First-principles data

Hf1 Zn4 Zr1 (Immm, No. 71), (100) surface plane, d_slab = 6.4 Å by r2SCAN -> mean nearest-neighbour (NN) spacing 2.639 Å, height difference between the highest and lowest nuclei in the film 4.452 Å, shortest interatomic distance d_min 2.517 Å
RuPtNi2 (P4/mmm), (110) surface, 7.4 Å film by r2SCAN -> mean nearest-neighbour (NN) spacing 2.481 Å, height difference between the highest and lowest nuclei in the film 5.658 Å, shortest interatomic distance d_min 2.446 Å